Computed values

* Si(001)-(2×1):H at an in-plane strain of +3.0%, reaction Si2H6(g) + H* → SiH3* + SiH4(g) (exchange with a surface group; the molecule's Si atom gives one of its own H atoms to the leaving group, and takes the surface's) at a surface Si atom, surface cell area 2.51 nm²: transition-state theory on rev-vdW-DF2//r²SCAN+rVV10 (remark: not checked against measurements) log10 of the surface reaction rate constant in s⁻¹, starting from the adsorbed state, at 800 °C 4.8, log10 of the surface reaction rate constant in s⁻¹, starting from the adsorbed state, at 1000 °C 6.0